Computed values

[DFT (r2SCAN)] Mo2 Ti3 in R-3m, +2% biaxial strain in the (0001) plane (remark: without LO-TO splitting): top optical phonon = 249 cm-1